| Compound | System | Theory | Remark | Defect correlation energy U_eff [eV] |
|---|---|---|---|---|
| N on O's site in amorphous InGaZnO4 | at an O site originally bonded to Ga at 1.88 Å, Zn at 2.06 Å, Ga at 2.15 Å, In at 2.18 Å | DFT (r2SCAN) | a learned potential made the glass; not checked against measurements, and a related check on crystals missed; a single hole may be bound too weakly; one site in one model; may include the glass's own relaxation; includes a lasting rearrangement of the glass | 0.33 |